{"compound": "pristine Mo(110)", "system": "surface Mo atom (bonded to 10 Mo, and to W of the adsorbate; level with the adsorbate-free surface's top heavy atom; one of 2 alike) beside reacted WCl5 (split into ClW (on Mo) and 4 × Cl (on Mo)), coverage 0.89 per nm²", "method": "r²SCAN+rVV10", "remark": "other products may be lower", "shortest Mo-Mo bond distance [Å]": 2.66, "upper end of the Mo–Mo bond-length range [Å]": 3.20, "molybdenum–tungsten bond distance to the adsorbate [Å]": 2.46}